First-principles data

crystal & symmetry & case & functional & net spin moment [Bohr magnetons per atom] & expt. \\
\hline
Ni5Al & Cmmm & -4.5% uniaxial strain along [001] & HSE & 0.5 & - \\
PbMnBr$_{2}$I$_{2}$ & C2/m & - & rVV10 & 0.8 & - \\
CrIr$_{3}$ & Pm$\bar{3}$m & - & vdW-DF & 0.3 & - \\
V$_{3}$S$_{4}$Se$_{2}$ & P3m1 & - & r²SCAN+D3(BJ) & 0.3 & - \\
γ′-TiCo$_{3}$ & - & - & AM05+SOC & 0.7 & - \\
PtNi$_{3}$ & R$\bar{3}$m & - & SOGGA11 & 0.6 & Ni0.75Pt0.25 (alloy): saturation moment per atom = 0.44 μB \\
Cs$_{2}$KMoCl$_{6}$ & Fm$\bar{3}$m & - & PBEsol+SOC & 0.3 & - \\
Nb$_{2}$FeMn & Fm$\bar{3}$m & - & r²SCAN & 0.3 & - \\
Cs$_{2}$NiO$_{2}$ & I4/mmm & - & LDA & 0.4 & - \\
RbOsF$_{6}$ & R$\bar{3}$ & - & r²SCANh & 0.4 & - \\
Li$_{3}$RhO$_{4}$ & Cmmm & -1% equibiaxial strain in (010) & LDA & 0.0 & - \\
Mg2EuAs2 & P-3m1 & -0.5% biaxial strain in the (0001) plane & HSE & 1.4 & - \\
Cr$_{2}$GaC & C2/m & - & GGA-PBEsol & 0.4 & - \\
NiAgTe & F$\bar{4}$3m & cell parameters taken from NiCuTe & MGGAC & 0.0 & - \\
Ca$_{2}$Co$_{3}$Au & R$\bar{3}$m & +1% equibiaxial strain in (10$\bar{1}$0) & HISS & 0.8 & - \\
CoNiAgIr & Pmm2 & -1% uniaxial strain along [010] & LDA & 0.6 & - \\